[Mn(C₅H₇O₂)(H₂O)₄]²⁺(aq), octahedral, quintet, ligand bound by 2 carbonyl O; ligand, in any protonation state: acetylacetonate | B3LYP-D4/C-PCM with no outer waters | bond length from Mn to the ligand's carbonyl O: 1.876 Å | shortest bond length from Mn to water: 2.018 Å | longest bond length from Mn to water: 2.221 Å